* beta-Si<sub>3</sub>N<sub>4</sub>, O interstitial (O<sub>i</sub>), charge -1, spin 1/2, about Cs symmetry, nucleus: Si with 4 N at 1.72 to 1.74 Å, 2.82 Å from the atom with the most spin, mean of 2 alike: PBEsol on HSE06 geometries (remark: this charge is never the stable one; the isotropic part lacks core polarization) Fermi-contact hyperfine coupling a for silicon-29 2.45 MHz, ²⁹Si dipolar hyperfine coupling T (A∥ = a<sub>iso</sub> + 2T) -0.89 MHz